Compound	Space group	Case	Method	Remark	Result
Zn2SiO4-III	Pnma	Si and Zn on each other's sites, charge: 0	DFT-r2SCAN	-	energy to exchange two nearby atoms 3.54 eV
PdScF₆	P1̄, #2	(101̄) surface plane, top layer F, then 2 F	DFT-r2SCAN	-	moment within spheres of topmost atoms (Pd) 0.57 μB
ScZr₂Ni₄Si₄	Immm, #71	(121) surface plane, top layer Ni, then Si	DFT-r2SCAN	-	surface energy 1.8 J/m2
Mn₃SnN antiperovskite	-	(111) surface plane, top layer N, then Mn₃Sn and, on the other side, top layer Mn₃Sn, then N	DFT-r2SCAN	-	mean surface energy 1.13 J/m²; mean tensile surface stress averaged over directions 1.0 N/m
ordered Cd₀.₈Zn₀.₂S	R3m, #160	vacancy on the Cd sublattice, site 3a at 0 0 0.2, in the growth that favours it most	r2SCAN with HSE06 band edges	further charges may be stable	formation energy with Fermi level in mid gap 2.01 eV
Mg₂C₃	C2/m, #12	Mg diffusion via vacancies, ion charge: 2, path: the easiest	HSE06 on a learned potential's paths	-	migration barrier 0.93 eV
ZrTaO₄	P2₁/c, #14	(111̄) surface plane, top layer O, then ZrTaO₂	DFT-r2SCAN	-	tensile surface stress averaged over directions 1.2 N/m
YPS₄	I4₁/acd, #142	Y-site Cr, site 8a at 0 0.25 0.38	r2SCAN with HSE06 band edges	further charges may be stable	unpaired electrons (charge 0) 3; unpaired electrons (charge -1) 4; unpaired electrons (charge -3) 4
Ca₃Rh₈B₆	Fmmm, #69	Si as a dilute alloying solute	DFT-r2SCAN	it replaces B	heat of solution at saturation 0.69 eV; change of volume 8.3 Å³ per solute atom
C₁₄H₁₈Cu₂N₂O₁₄	P1̄, #2	(11̄0) surface plane, top layer O (out of CO), then H (out of 3 H), a half-occupied layer of H, a half-occupied layer of O, a half-occupied layer of C, a half-occupied layer of O, a half-occupied layer of H, 2 H (out of 3 H), CO, C (out of CO) and C₂H₂, from the bulk band edges	DFT-HSE06	-	ionization energy 8.0 eV
Y2Mo3O12	Pba2	Cl on O's site, site 4c at 0.18 0.37 0.64	r2SCAN with HSE06 band edges	-	transition level above valence band (+1/0) 4.06 eV; transition level below conduction band (+1/0) 0.97 eV
ZnP₂S₆	C2/c, #15	Zn-site In	DFT-HSE06	-	transition level above valence band (+1/-1) 1.87 eV; transition level below conduction band (+1/-1) 1.18 eV; transition level above valence band (-1/-3) 2.14 eV; transition level below conduction band (-1/-3) 0.91 eV
BaFe₂P₂	I4/mmm, #139	(101) surface plane, top layer P, then Fe	DFT-r2SCAN	-	tensile surface stress averaged over directions 0.0 N/m
ScSbSe₃	P2₁/m, #11	Sb interstitial	r2SCAN+rVV10 with HSE06 band edges	further charges may be stable	zero phonon line (electron capture at charge +3) 0.58 eV; relaxation energy (electron capture at charge +3) 0.15 eV; mean phonon energy (electron capture at charge +3) 18 meV; lower bound on the Huang Rhys factor (electron capture at charge +3) 8.4; classical barrier to nonradiative capture (electron capture at charge +3) 0.30 eV; emission peak if radiative (electron capture at charge +3) 0.43 eV
ordered Cd₀.₂Zn₀.₈Se	I4̄m2, #119	Se-site F, site 2c at 0 0.5 0.25, in the growth that favours it most	r2SCAN with HSE06 band edges	-	formation energy with Fermi level at valence band top (charge +1) -0.06 eV; formation energy with Fermi level at valence band top (charge -1) 3.80 eV
bodieite (Bi₂(SO₄)(TeO₃)₂)	-	(310) surface plane, top layer Bi, then BiO	DFT-r2SCAN	-	outer atoms move out from slab middle (Bi) -0.46 Å
Sr4IrO6	R-3c	(01-12) surface, ending in half a plane of Sr over O	DFT-r2SCAN	The ionisation energy lies outside the usual range, so it may be wrong	tensile surface stress averaged over directions 1.0 N/m
AlAs₀.₆₃₆Sb₀.₃₆₄	F4̄3m, #216	substitutionally disordered alloy	r2SCAN+rVV10	-	energy of formation -0.4 eV/atom
ordered Hf₀.₅Zr₀.₅O₂	Pc, #7	complex formed by Hf-site La and Zr-site La, an ordered alloy	DFT-HSE06	the host may rearrange around La_Hf–La_Zr(+2)	net spin moment (charge +2) 2 μB
MgZnSe2	I-42d	Se vacancy	DD-RSH-CAM	-	transition level above valence band (+2/0) 2.18 eV; transition level below conduction band (+2/0) 1.66 eV; transition level above valence band (0/-1) 3.55 eV; transition level below conduction band (0/-1) 0.28 eV
Y₂VO₅	C2/c, #15	neutral vacancy on the O sublattice, site 8f at 0.19 0.16 0.67, O-rich	r2SCAN+U	-	change of net moment 2 μB
TiO₂	-	migration of the Ge interstitial, anatase, net charge +4	DFT-HSE06	this method missed its lab check	migration barrier (in all three dimensions) 1.41 eV
ordered Mg₀.₄Zn₀.₆Se₀.₂S₀.₈	I4̄m2, #119	Se-site N, in the growth that favours it most	r2SCAN with HSE06 band edges	further charges may be stable	formation energy with Fermi level at valence band top (charge +1) 3.13 eV; formation energy with Fermi level at valence band top (charge 0) 2.17 eV; formation energy with Fermi level at valence band top (charge -1) 3.22 eV
Hf5TaC6	C2/m	dilute S solute	DFT-r2SCAN	it replaces C	heat of solution at saturation 1.43 eV; change of volume 9.5 Å³ per solute atom